First-principles data

Formula	Symmetry	System	Method	Remark	Result
tetragonal PbZr2O2	I4/mmm	P interstitial	DFT (r2SCAN)	with a doubt in its output	binding energy of a single interstitial P atom -0.05 eV
Ni13Pt2	P-1	interstitial P	DFT (r2SCAN)	with one Ni atom pushed out of its site, with the framework broken	binding energy of a single interstitial P atom 2.05 eV
Ti2NbGe2	P4/mbm	interstitial P	DFT (r2SCAN)	-	binding energy of a single interstitial P atom 0.57 eV; relaxation volume Ω_rel of an interstitial phosphorus atom 15.4 Å³; total magnetic moment of the cell with one extra P atom relative to the pristine cell 0.00 μ_B
tetragonal Sc11Ge10	I4/mmm	P interstitial	DFT (r2SCAN)	-	binding energy of a single interstitial P atom 0.55 eV; relaxation volume Ω_rel of an interstitial phosphorus atom 20.0 Å³; total magnetic moment of the cell with one extra P atom relative to the pristine cell 0.96 μ_B